compound & case & theory & remark & change in the electron barrier on polarization switching (pointing away from the electrode minus toward it) [eV] \\
\hline
ferroelectric orthorhombic (Pca2_1) Hf$_{0.5}$Zr$_{0.5}$O$_{2}$(111) sandwiched between short-circuited Rh(111) electrodes & 6 cation planes thick, ordered alloy, fcc Rh strained to fit the film, abrupt single-domain model, polarization counted from cubic fluorite, with 1/2 O added for each outermost cation at its top interface, at the top electrode & RPBE on r2SCAN+rVV10 geometries & the same calculation in r2SCAN+rVV10 missed its lab check; includes any change in the interface's bonding & -0.18 \\
(0001)-oriented wurtzite Al$_{0.67}$Sc$_{0.33}$N between shorted (110)-oriented molybdenum electrodes & 8 cation planes thick, ordered alloy with zigzag chains of the rarer cation, bcc Mo strained to fit the film, abrupt single-domain model, with 1/3 N removed for each outermost cation at its top interface, at the bottom electrode & TASK on r2SCAN+rVV10 geometries & the same calculation in r2SCAN+rVV10 missed its lab check; includes any change in the interface's bonding & -0.41 \\
MFM capacitor at V = 0 (film: Pca21 Hf$_{0.5}$Zr$_{0.5}$O$_{2}$ (001), both electrodes: TiN (111) with N termination) & 8 cation planes thick, ordered alloy, rock-salt TiN strained to fit the film, abrupt single-domain model, polarization counted from cubic fluorite, with 1/2 O added for each outermost cation at its top interface, at the top electrode & PBEsol on r2SCAN+rVV10 geometries & the same calculation in r2SCAN+rVV10 missed its lab check; an electrode reconstructed; includes any change in the interface's bonding & 0.44 \\
orthorhombic (Pca2_1) Hf$_{0.5}$Zr$_{0.5}$O$_{2}$(001) ferroelectric capacitor with Mo(110) electrodes at zero bias & 8 cation planes thick, ordered alloy, bcc Mo strained to fit the film, abrupt single-domain model, polarization counted from cubic fluorite, with 1/2 O added for each outermost cation at its top interface, at the top electrode & TASK on r2SCAN+rVV10 geometries & the same calculation in r2SCAN+rVV10 missed its lab check; includes any change in the interface's bonding & -0.19 \\
a shorted capacitor of wurtzite Al0.67Sc0.33N (0001) between Ti-ended TiN(111) electrodes & 8 cation planes thick, ordered alloy with zigzag chains of the rarer cation, rock-salt TiN strained to fit the film, abrupt single-domain model, with Pt in place of the metal of the electrode's first plane at its top interface, at the bottom electrode & TASK on r2SCAN+rVV10 geometries & the same calculation in r2SCAN+rVV10 missed its lab check; the electrode is strained by up to 5.6%; an electrode reconstructed; includes any change in the interface's bonding & -1.16 \\